Computed values

single N-for-O substitution in an amorphous oxide with cation composition In:Ga:Zn = 1:2:1, where the host O atom was bonded to Ga at 1.95 and 1.98 Å, to Zn at 2.03 Å and to In at 2.16 Å by HSE06 (relaxed in HSE06) (remark: a learned potential made the glass; not checked against measurements, and a related check on crystals missed; one site in one model) -> donor level (+/0) below Ec 0.49 eV, acceptor level (0/−) below Ec 1.51 eV, transition level (+/−) above Ev 1.85 eV, donor level (+/0) above Ev 2.36 eV, acceptor level (0/−) above Ev 1.33 eV
bare W(110) vs. amorphous Si3N4 (4.3 nm⁻² NH2, 4.3 nm⁻² NH), initial uptake of tetrakis(dimethylamido)hafnium after the inhibitor p-toluidine (100 Pa; a full layer wherever it stays), gas-phase precursor at a pressure of 10 Pa by transition-state theory on optB88-vdW//r2SCAN+rVV10 (no better than guessing on published processes) (remark: r2SCAN+rVV10 missed its lab check on sticking probabilities; first steps on ideal surfaces, not a film's selectivity; one patch of a glass that a learned potential made; the slab has a lower form; this approach missed its lab check on selectivity) -> log10(R_W(110)/R_Si3N4) for uptake at 150 °C -4.6, log10(R_W(110)/R_Si3N4) for uptake at 250 °C -4.1, log10(R_W(110)/R_Si3N4) for uptake at 350 °C -3.4
a-Ga-Zn-O (cation ratio Ga:Zn = 1:5), O atom (bonded to 4 Zn; 2.94 Å from the defect) at an O vacancy holding one H (charge +1; as H on metal; the missing O was bonded to 4 Zn; nearest metals Zn at 1.7 Å, Zn at 2.1 Å, Zn at 2.7 Å, Zn at 2.7 Å and Ga at 3.2 Å) by LAK on r2SCAN geometries (remark: such values missed their lab check; a learned potential made the glass) -> ¹⁷O QCC (C_Q) 1.89 MHz
beta-Si3N4 (No. 176), V_Si–V_N, charge 0, spin 1/2, on the N site with 3 Si at a mean 1.73 Å, about Cs symmetry, nucleus: Si with 4 N at 1.70 to 1.77 Å, 3.41 Å from the atom with the most spin, mean of 2 alike by hybrid DFT (HSE06) -> local spin population from Voronoi analysis 0.000 electrons
AlN(0001), with NH2 on three in four of the top Al atoms and NH3 on the rest, carrying the product of N-H* + RuO4 → N-RuO3(OH)*, reaction RuO3(OH)* + H2 → (RuO3(OH)·H2)* (with its H-H bond parted), 1.00 nm² cell, gas at 10 Pa by transition-state theory on rev-vdW-DF2//r2SCAN+rVV10 (remark: not checked against measurements; a higher saddle may lie on the way; the polar slab has an unscreened field; the reference surface relaxed to a lower form; the surface rearranged as it relaxed) -> log10 of the probability of reaction per gas-surface collision at 250 °C -7.8
nickel silicide (NiSi) (No. 62), point defect Mo_Si, chemical potentials bounded by the elemental phases or spontaneous vacancy formation, competing compounds not considered by optB86b-vdW on r2SCAN geometries (remark: not checked against measurements) -> solution energy of Mo under Ni-rich conditions, relative to bulk Mo 1.82 eV, solution energy of Mo under Si-rich conditions, relative to bulk Mo 2.80 eV
amorphous HfO2 with 6.7 OH/nm², reaction [C5H7O2]* + HfCp2Me2 → Me* + [C5H7O2]Hf(C5H5)2Me* (HfCp2Me2 = bis(cyclopentadienyl)dimethylhafnium) at a full inhibitor layer of acetylacetone (enol) (bound by Hacac + OH* → C5H7O2* + H2O; 3.3 per nm²), less one molecule per cell,, surface cell area 1.19 nm², p = 10 Pa by transition-state theory on HSE06-D3(BJ)//r2SCAN+rVV10 (remark: not checked against measurements; an unconfirmed saddle; one patch of a glass that a learned potential made; with estimated vibrations) -> activation energy of the reaction from the adsorbed state, from the local Arrhenius slope at 250 °C 1.47 eV, base-10 logarithm of the unimolecular rate constant from the adsorbed state in s⁻¹ at 250 °C -2.9, log10 of the one-way (forward) rate per site in s⁻¹ at 250 °C, with no reverse reaction -11.0
In-doped rutile TiO2 with 2 In replacing Ti and 1 O vacancy per 12 formula units, zero-stress geometry in Pm, lowest-energy atomic arrangement found, directions of the perfect rutile cell, taking a ≤ b by DFT (LDA) (remark: the same calculation in PBEsol on the r2SCAN+rVV10 structure missed its lab check; the rutile cell can't hold a distortion that may lower it) -> optical dielectric constant along the a axis 6.23, ion-clamped dielectric constant along b 6.23, ε∞ (E ∥ c) 6.96
NiAl (Pm-3m), Ru on Al's site at the antiphase boundary on (112), with a shift of 1/2[11-1] by PBEsol on r2SCAN geometries (remark: not checked against measurements; may be too low, as whole planes slid) -> segregation energy at the site closest to the fault plane (negative = bound) -0.874 eV
2×1-reconstructed Si(001), otherwise H-terminated, reaction CH3* + H* → CH4(g) (recombinative desorption) at the two atoms of one dimer (Si-CH3 and Si-H), surface supercell of 2.36 nm² by HSE06-D3(BJ)//r2SCAN+rVV10 (remark: r2SCAN+rVV10 missed its lab check on barriers) -> energy barrier 2.90 eV, barrier for the back reaction of the adsorbed products 1.12 eV
(111)-oriented polar orthorhombic Hf0.5Zr0.5O2 (space group Pca2_1) between short-circuited (0001)-oriented ruthenium electrodes, 6 cation planes thick, ordered alloy, hcp Ru strained to fit the film, abrupt single-domain model, polarization counted from cubic fluorite, with Si in place of all the outermost cations at its top interface by TASK on r2SCAN+rVV10 geometries (remark: not checked against measurements) -> change in mean electron barrier of both interfaces on polarization reversal (Pup − P_down) 0.25 eV
single W atom on suspended 1H-MoS2 monolayer with a nearest opposite-face pair of S vacancies at 2% biaxial tension by RPBE on r2SCAN+rVV10 geometries (remark: the same calculation in r2SCAN+rVV10 missed its lab check) -> adsorption energy at the most stable site, relative to the isolated atom (positive = bound) 4.96 eV, relative energy of the permeation transition state (reference: isolated atom) -2.70 eV, energy at the most stable site relative to an adatom on the pristine sheet -1.50 eV, energy of the penetration transition state referenced to the adatom on the pristine sheet 0.76 eV
the gas-phase dissociative ionization e⁻ + SeH(iPr) → SeH⁺ + iPr + 2 e⁻ by r2SCAN-D4//ωB97X-D3(BJ) (remark: not checked against measurements) -> thermochemical onset at 0 K 12.17 eV
AuCu3-type Ga3Lu, relaxed using the r2SCAN functional by HSE06 + Boltzmann transport with a constant mean free path (remark: the same calculation in r2SCAN missed its lab check) -> apparent carrier concentration from the magnitude of the mean Hall coefficient at 295 K 18.2 ×10²² cm⁻³, μH/λ at 295 K (mean free path λ in nm) 0.377 cm2/V·s
rutile-type TiO2 with 1 Ca on the Ti sublattice and 2 F on the O sublattice per 8-formula-unit cell, lowest-energy configuration found, relaxed to zero stress, space group P1, parent rutile axes with a ≤ b by PBEsol on r2SCAN+rVV10 geometries (remark: this method missed its lab check) -> optical dielectric constant along the a axis 5.98, ion-clamped dielectric constant along b 5.85, ε∞ (E ∥ c) 6.77
α-cristobalite SiO2(101) with 4.9 single silanols per nm², etch step (*O)3ZrF + H2O(g) → (*O)2ZrF(OH)···*OH (H2O adding across the Zr-O back bond; Zr in place of the reacting Si atom), 1.63 nm² cell by r2SCAN+rVV10 (remark: this method missed its lab check on barriers) -> activation barrier relative to the adsorbed reactants 0.82 eV, transition-state energy minus the sum of the isolated reactant energies -0.28 eV, energy barrier for the reverse reaction 0.12 eV